{"formula": "wurtzite ZnS", "sg": "P63mc", "case": "+3% biaxial strain in the (0001) plane", "xc": "Stillinger-Weber (force field)", "ΔE vs. the undeformed cell [meV/atom]": 10.52, "mean biaxial stress (tension positive) [GPa]": 3.057}
{"formula": "O3-NaCoO2", "case": "+1% biaxial strain in the (0001) plane", "xc": "LDA", "ΔE vs. the undeformed cell [meV/atom]": 2.232, "mean biaxial stress (tension positive) [GPa]": 3.975}